Computed values

CHOH adsorbed on the (0001) surface of ruthenium precovered with 0.6 p-cymene per nm², 1.59 nm² cell, cymene: p-cymene; r²SCAN+rVV10//rev-vdW-DF2 (remark: the same calculation in rev-vdW-DF2 missed its lab check on clean surfaces; an adsorbed state may be short-lived); formation energy w.r.t. CH<sub>4</sub>(g) + H<sub>2</sub>O(g) + H<sub>2</sub>(g) 1.35 eV
amorphous In-Ga-Zn oxide (In:Ga:Zn = 3:1:1), O atom (bonded to 3 In; 2.90 Å from the defect) (the higher in coupling of 2 such) at interstitial H (charge -1; as H on metal; nearest metals In at 1.8 Å, In at 2.2 Å, In at 2.8 Å, Ga at 3.6 Å and In at 3.6 Å); DFT (r2SCAN) (remark: such values missed their lab check; a learned potential made the glass; the structure isn't a minimum in HSE06; usually not the lowest form at this charge; includes a lasting rearrangement of the glass); ¹⁷O quadrupolar coupling constant C_Q 4.65 MHz; quadrupolar asymmetry parameter η<sub>Q</sub> 0.70
gas-phase ligand exchange SiBr4 + Al(N(CH3)2)3 → SiBr3N(CH3)2 + Al(N(CH3)2)2Br; r²SCAN-D4//ωB97X-D3(BJ) (remark: not checked against measurements); molar reaction enthalpy Δ<sub>r</sub>H at T = 298 K -75.8 kJ mol⁻¹
isolated slab with 6 metal-atom layers built from bulk P21/c Hf<sub>0.5</sub>Zr<sub>0.5</sub>O<sub>2</sub> in the (001) orientation, Hf/Zr alternating planes, 2×1 cell, bare surfaces, 1 Ca_Hf and 1 V_O per 53 Å² cell, dopants in the subsurface cation layer of the face whose vacuum level was lower before doping; r²SCAN+rVV10 (remark: not checked against measurements); mean bond-vector displacement upon doping in cation plane 1, counted from the undoped film's higher-vacuum-level face 0.03 Å; mean bond-vector displacement upon doping in cation plane 2, counted from the undoped film's higher-vacuum-level face 0.03 Å; mean bond-vector displacement upon doping in cation plane 3, counted from the undoped film's higher-vacuum-level face 0.06 Å; mean bond-vector displacement upon doping in cation plane 4, counted from the undoped film's higher-vacuum-level face 0.14 Å; mean bond-vector displacement upon doping in cation plane 5, counted from the undoped film's higher-vacuum-level face 0.45 Å; mean bond-vector displacement upon doping in cation plane 6, counted from the undoped film's higher-vacuum-level face 0.76 Å
a-InZnO (In:Zn = 5:1), O atom (bonded to 3 In; 3.28 Å from the defect) at an O vacancy (charge +2; the missing O was bonded to 3 In and 1 Zn; nearest metals In at 2.2 Å, In at 2.3 Å, Zn at 2.7 Å, In at 2.7 Å and In at 3.4 Å); HSE06 on r²SCAN geometries (remark: such values missed their lab check; a learned potential made the glass); ¹⁷O quadrupolar coupling constant C_Q 5.08 MHz
H-terminated Ge(110) (one H per surface Ge atom), etch step (*Ge)(*GeH)2Ge• + Cl2(g) → (*Ge)(*GeH)2GeCl + Cl(g) (the dangling bond taking Cl from Cl2), simulation cell of 1.36 nm²; r²SCAN+rVV10 (remark: not checked against measurements; other bonds change too); desorption energy E<sub>des</sub> of the volatile product 1.55 eV
hexagonal gallium mononitride, Be<sub>Ga</sub>-Si<sub>Ga</sub> complex, defect charge of 0; DFT (r2SCAN) (remark: such values missed their lab check, which had only other elements); initial-state Ga 2p core-level binding-energy shift relative to the perfect crystal, averaged over 4 atoms 2.7 Å from the defect center 0.05 eV; Ga 2p E<sub>B</sub>(defective) − E<sub>B</sub>(pristine) in the initial-state picture for an atom 3.9 Å from the defect centre -0.16 eV; initial-state Ga 2p core-level binding-energy shift relative to the perfect crystal, averaged over 2 atoms 4.5 Å from the defect center -0.15 eV; initial-state Ga 2p core-level binding-energy shift relative to the perfect crystal, averaged over 2 atoms 4.6 Å from the defect center 0.23 eV
V_O with added N near the a-HfO<sub>2</sub>/a-InGa<sub>3</sub>Zn<sub>2</sub>O<sub>8</sub> interface, at a depth of 1.4 Å in amorphous InGa<sub>3</sub>Zn<sub>2</sub>O<sub>8</sub> from interface 1; HISS (remark: one site in one model; the glass itself may hold the carrier; includes a wider rearrangement of the stack; the same calculation in HSE06 missed its lab check); E<sub>t</sub> − E<sub>v</sub> (+1/-1), a-InGa<sub>3</sub>Zn<sub>2</sub>O<sub>8</sub> 3.30 eV
amorphous multicomponent oxide with In, Ga and Zn cations in a mole ratio of 5:1:6, In atom (bonded to 6 O at 2.15 to 2.39 Å), defect-free, melt-quenched sample 5; DFT (r2SCAN) (remark: such values missed their lab check, which had only other elements; a learned potential made the glass); C_Q (e²qQ/h) of ¹¹⁵In 227 MHz; quadrupolar asymmetry parameter η<sub>Q</sub> 0.56
α-gallium sesquioxide (space group R-3c), Cu<sub>Ga</sub> center, defect conc. 1E20/cm³, zero charge, 2 unpaired e⁻, directional avg.; PBEsol (partly with r²SCAN force constants) + T-matrix and Boltzmann transport (remark: the same calculation in r2SCAN missed its lab check; leaves out scattering by the defect's spin or reorientation); κ<sub>L</sub> at 200 K 25.6 W/m-K; κ<sub>L</sub> at 400 K 10.8 W/m-K; κ<sub>L</sub> at 600 K 7.00 W/m-K
4H-SiC (space group P63mc), Sc on Si's site next to interstitial C, 4H polytype, charge -2, spin 1/2, on the quasi-cubic site of Si, about Cs symmetry, nucleus: C with 4 Si at 1.85 to 1.90 Å, 2.89 Å from the atom with the most spin, mean of 2 alike; r²SCAN on HSE06 geometries; atomic spin population (Voronoi partitioning) 0.011 electrons
amorphous In-Ga oxide (In:Ga = 1:5), O atom (neighbours Ga at 1.78 Å (which has 4 O), Ga at 1.85 Å (5 O), Ga at 2.03 Å (5 O)), defect-free, quenched sample 3, 1 eV broadening, energy scale calibrated to ZnO's measured peak; LAK with a full core hole on r²SCAN geometries (remark: such values missed their lab check; a learned potential made the glass); leading-edge position of the O K-edge XAS at σ<sub>abs</sub> = 0.25 Mb 532.60 eV; intensity-weighted mean energy of the O K-edge absorption (528–548 eV) 538.99 eV; O K-edge XANES peak energy (peak 1 of 4) 535.2 eV; position of the 2nd of 4 oxygen K-edge absorption peaks 537.5 eV; O K-edge XANES peak position (peak 3 of 4) 540.9 eV; energy of the 4th of 4 peaks in the oxygen K-edge X-ray absorption spectrum 544.9 eV
hydrolysis of the Sc–N bond in the ScN cluster model ScCl<sub>2</sub>(H<sub>2</sub>O)-NHSc(OH)<sub>2</sub>(H<sub>2</sub>O) by H2O in aqueous solution, hydrolysis in pure water, 3 additional explicit water molecules; B3LYP-D4/C-PCM (remark: this method missed its lab check; the metal has fewer neighbors than in many solids, so may react far more easily than its film; the metal may hold too few waters; ωB97M-V's barriers on metals are below measured ones; forms with a further bridge, which can be much lower, were left out); ΔG(lower → upper point) at T = 25 °C using the barrier-determining pair from ωB97M-V 64.4 kJ mol⁻¹
unpassivated (110) face of rutile-structured TiO<sub>2</sub>, ordered monolayer of the phosphonic acid C11H25O3P (R-PO(OH)2 → RPO3H* + H*, R = undecyl, H* on a surface anion), 3.49 molecules/nm², 2 per cell; rev-vdW-DF2 (remark: not checked against measurements; sensitive to the slab's thickness; protons moved, so the layer isn't quite the equation's product); reaction energy per molecule relative to the uncoated surface and gas-phase molecules (negative = favorable) -3.17 eV; reaction energy per unit area relative to the uncoated surface and gas-phase molecules (negative = favorable) -11.1 eV/nm²
AlH<sub>2</sub>F adsorbed on the (10-11) facet of Ni<sub>2</sub>Al<sub>3</sub> with Al as the terminating layer; rev-vdW-DF2; shortest Al(adsorbate)–Al(surface) bond length 2.53 Å; shortest interfacial F–Al bond, adsorbate F to surface Al 1.87 Å; shortest interfacial H–Al bond, adsorbate H to surface Al 1.74 Å; aluminum–fluorine bond length in the adsorbate 1.88 Å; longest Al-H bond length in the adsorbate 1.82 Å
single Re atom adsorbed on Ni(100); RPBE; distance to the closest Ni atom at the transition state for the easiest surface hop 2.26 Å; height above the topmost atom of the clean surface at the saddle point of the lowest-barrier hop 1.72 Å; Bader charge at the transition state for the most favourable hop 0.10 e; absolute Hirshfeld spin moment of the adatom at the saddle point of the easiest hop 2.77 μB
surface reaction SiH<sub>2</sub>I<sub>2</sub>(a) → SiH<sub>2</sub>I(a) + I(a) on the Si termination of NbSi<sub>2</sub>(10-12) in the presence of 13.7 preadsorbed Si atoms per nm², in-plane cell area 1.53 nm²; harmonic transition-state theory on optB88-vdW//rev-vdW-DF2 (remark: the same calculation in rev-vdW-DF2 missed its lab check on clean surfaces' barriers; the surface itself rearranges; the layer has a lower arrangement that the search missed); log10 k<sub>b</sub> (s⁻¹ per site, unit coverages) at 300 °C -0.4
a single Ti adatom on Pt(111) under 1.5% of biaxial tension; DFT (PBEsol); shortest adatom–Pt bond length at the global-minimum site 2.33 Å; elevation above the unadsorbed surface's outermost atom at the energetically lowest site 1.53 Å; Bader charge at the lowest-energy site 1.36 e; adatom spin moment magnitude (Hirshfeld) at the preferred adsorption site 0.00 μB; energy in the hcp hollow less that in the fcc hollow -0.053 eV
β-Si<sub>3</sub>N<sub>4</sub>(0001) functionalized with 6.0 NH<sub>2</sub> and 6.0 NH per square nanometer, reaction Ga-N-H* + Ti(NMe2)4 → Ga-N-Ti(NMe2)3* + HNMe2 (next cycle's ligand exchange; following N-H* + GaMe3 → N-GaMe2* + CH4 and then N-GaMe2* + NH3 → N-GaMe(NH2)* + CH4 and then N-GaMe(NH2)* + NH3 → N-Ga(NH2)2* + CH4; the grafted Ga is bonded to one N and one NH2 of the surface), in-plane supercell area of 1.50 nm²; r²SCAN+rVV10 (remark: charges from the smooth valence density); Bader charge on the reacting Ti atom in the transition state 2.13 e
a-HfO<sub>2</sub>/a-SiO<sub>2</sub> between TiN(001) electrodes with 1.7 extra O atoms per nm², Si atom (bonded to 3 O at 1.64 to 1.65 Å and 1 N at 1.67 Å; bonded to the added N; 3.6 Å into the amorphous SiO2 from the electrode's outer plane) at N on O's site (2.1 Å into the amorphous SiO2 from the electrode's outer plane) in a stack; PBEsol ΔSCF on r²SCAN geometries (remark: atoms' shifts narrowly missed their lab check; one small model of the interface; the stack has a lower, rebuilt form; the shift's zero is unsure by a few tenths of an eV; the frozen core made Si's shifts 12% too large in test molecules); ΔE<sub>B</sub>(Si 2p) relative to the mean E<sub>B</sub> 3 to 5.5 Å from the metal in amorphous SiO<sub>2</sub> without the defect -1.31 eV; frozen-orbital (initial-state) contribution to the Si 2p BE shift relative to the mean line of defect-free amorphous SiO<sub>2</sub> at 3–5.5 Å from the metal -0.94 eV; core-hole screening contribution to the Si 2p binding energy shift, referenced to the average over sites 3–5.5 Å from the metal in defect-free a-SiO<sub>2</sub> -0.37 eV
extra O atom at the dangling bond of a Si atom bound to three C atoms near the interface in model 3 of SiO<sub>2</sub> on the (0001) and (000-1) faces of 4H-SiC, interface 1 (SiO<sub>2</sub> on the silicon face, (0001), of 4H-SiC), 0.7 Å into the 4H-SiC; hybrid DFT (HSE06) (remark: one site in one model; the site was built around H, so may be tight; a lower structure may be missing; not checked against measurements); passivation reaction energy E<sub>r</sub> w.r.t. O<sub>2</sub> molecules, with the Fermi energy at the centre of the 4H-SiC band gap (negative values exothermic) -2.75 eV; passivation reaction energy (negative if exothermic) from H2O, releasing H2 (Fermi level at mid-gap of 4H-SiC) -0.13 eV
Al<sub>2</sub>O<sub>3</sub> (amorphous, 7.2 surface F per nm²), C atom (bonded to 3 H and Al; one of 2 alike) of intact adsorbed AlMe2(OiPr), adsorbed at a surface density of 0.90 × 10¹⁴ per cm²; PBEsol ΔSCF on r²SCAN+rVV10 geometries (remark: its lab check passed, but had no case like this; one small patch, and a learned potential made the glass; the surface is metastable, as it has a lower form; a bond of the surface opens); C 1s binding energy (referenced to the vacuum level of the adsorbate-free surface, calibrated to one measured line) 289.17 eV
Q³ α-cristobalite SiO<sub>2</sub>(101) surface (4.9 SiOH nm⁻²), band of the Si-O stretch of OH bonded to Si (mixed with the bend of OH bonded to Si; motion of the slab's own bonds; the 2nd highest in wavenumber of 3 such; one mode per cell) at the reacting site after the step O-HfBr3* + H → O-HfBr2* + HBr (earlier: HfBr4 binds at O-H and loses Br as HBr), in-plane cell area of 1.6 nm²; DFT (PBEsol) (remark: not checked against measurements; the product may have lower forms); IR intensity per cell with the field normal to the surface 7.3 km/mol
amorphous InGaZnO<sub>4</sub> surface with 6.9 OH groups per nm², band of the torsion of CH3 bonded to C (2 modes per cell) at the reacting site before the step O-SiH2(NHtBu)* + H2O → O-SiH2(OH)* + tBuNH2 (earlier: SiH2(NHtBu)2 binds at O-H and loses NHtBu as tBuNH2), in-plane cell area of 1.2 nm²; r²SCAN+rVV10 (remark: such values missed their lab check in r2SCAN+rVV10; one small patch, and a learned potential made the glass); harmonic band position averaged over modes with intensities as weights 311 1/cm; harmonic frequency with H replaced by D 225 1/cm
a-GaZnO (Ga:Zn = 1:2), Zn atom (bonded to 4 O; 3.84 Å from the defect) at interstitial H (charge +1; as a hydroxyl; nearest metals Zn at 2.4 Å, Zn at 2.5 Å, Zn at 2.6 Å, Zn at 3.2 Å and Zn at 3.2 Å); LAK on r²SCAN geometries (remark: such values missed their lab check; a learned potential made the glass); ⁶⁷Zn quadrupolar coupling constant C_Q 33.2 MHz
Rh(111) (one adatom), reaction Rh(acac)2* + Hacac(g) → Rh(acac)3* + 0.5 H2(g) at the added Rh atom (originally bonded to 3 Rh), surface area of 1.55 nm² per cell; rev-vdW-DF2//r²SCAN+rVV10 (remark: not checked against measurements; a state may be metastable; crowded by its periodic images; its electronic state is in doubt; r2SCAN+rVV10's magnetism here may be an artefact); reaction energy of the ligand's uptake -0.57 eV
bare silicon (001) surface with a 2×1 reconstruction, band of the wag of SnH2 bonded to Ge (one mode per cell) at the reacting site after the step SnH4(g) → SnH3* + H* (at neighbouring atoms of two dimers in one row (bare Si and bare Ge)), in-plane cell area of 2.4 nm²; rev-vdW-DF2 (remark: the product may have lower forms); ω<sub>harm</sub> 419 1/cm
alpha-quartz germanium(IV) oxide, F<sub>O</sub>-V<sub>O</sub> complex, defect charge of +1; DFT (r2SCAN) (remark: such values missed their lab check); O 1s E<sub>B</sub>(defective) − E<sub>B</sub>(pristine) in the initial-state picture for an atom 4.4 Å from the defect centre 0.51 eV; Ge 2p E<sub>B</sub>(defective) − E<sub>B</sub>(pristine) in the initial-state picture for an atom 4.4 Å from the defect centre 1.13 eV; initial-state O 1s ΔBE referenced to the defect-free host (1 atom, distance to defect center 4.5 Å, algebraic minimum over 2 nonequivalent sites at that distance) 0.41 eV; O 1s BE shift vs. defect-free bulk in the initial-state approximation (single atom 4.5 Å from the defect centre, higher-valued of 2 environments at this distance) 0.52 eV; Ge 2p E<sub>B</sub>(defective) − E<sub>B</sub>(pristine) in the initial-state picture for an atom 4.5 Å from the defect centre 1.06 eV; O 1s E<sub>B</sub>(defective) − E<sub>B</sub>(pristine) in the initial-state picture for an atom 5.2 Å from the defect centre 0.82 eV
Ti<sub>2</sub>AlN (space group P6<sub>3</sub>/mmc), MAX phase, shear system (0001)[2-1-10], all other stress components held at zero; DFT (r2SCAN); stored elastic energy under 15.4% shear deformation 112.9 meV/atom; stored elastic energy under 17.5% shear deformation 137.7 meV/atom; stored elastic energy under 21% shear deformation 171.4 meV/atom
bare diamond(100), with symmetric dimers (2×1), surface C atom (bonded to 3 C, and to B of the adsorbate; 0.1 Å above the adsorbate-free surface's top heavy atom) beside reacted BCl3 (split into BCl2 (on C) and Cl (on C)), coverage 0.99 per nm²; r²SCAN ΔSCF on r²SCAN+rVV10 geometries (remark: its lab check passed, but had no case like this; other products may be lower); C 1s binding energy (referenced to the vacuum level of the adsorbate-free surface, calibrated to one measured line) 290.51 eV; ΔE<sub>B</sub>(C 1s) relative to the substrate line -0.44 eV; initial-state C 1s chemical shift referenced to the substrate signal -0.38 eV; C 1s core-level shift from the substrate line (final-state part only) -0.06 eV
amorphous multicomponent oxide with In, Ga and Zn cations in a mole ratio of 2:3:1, O atom (of a hydroxyl; neighbours Ga at 1.88 Å (which has 4 O), Ga at 1.95 Å (5 O); H at 1.011 Å; 1.01 Å from the defect) at interstitial H (charge +1; as a hydroxyl; nearest metals Ga at 2.3 Å, Ga at 2.5 Å, Ga at 2.5 Å, Ga at 2.9 Å and Zn at 3.0 Å); HSE06 on r²SCAN geometries (remark: such values missed their lab check; a learned potential made the glass; includes a lasting rearrangement of the glass); ¹⁷O quadrupolar coupling constant C_Q 6.03 MHz; quadrupolar asymmetry parameter η<sub>Q</sub> 0.16
F-43m AlAs with [Cd_Al] = 1.4×10²¹ cm⁻³ (6.25% of Al sites), neutral dopants on a regular lattice, r2SCAN cell of the dopant-free crystal, SOC off; HSE06 on r²SCAN geometries (remark: not checked against measurements); E<sub>VBM</sub> − E<sub>F</sub> of the pure host at equal hole concentration with a homogeneous compensating background charge 0.241 eV